1. Y$_{5}$Hf$_{3}$N$_{8}$ [R$\bar{3}$m], temperature: 1600: PET-MAD CTE anisotropy Δα (max − min over a, b and c) between 300 K and 1600 K, from MD using a universal MLIP 0.5 ppm/°C